Simulation summary

## WMoAs2Br2 (P3m1), neutral As vacancy (next to 3 Mo), 24-atom cell
rev-vdW-DF2 results
remark: doubtful
net magnetic moment of the simulation cell (spin only): 0.196 μB
maximum site-projected spin moment: 0.061 μB

## Ba6Pd2Zn (11-20) (P-31m), 3.9 Å slab
MACE-MPA-0 (machine-learned potential) results
surface energy γ: 0.33 J m-2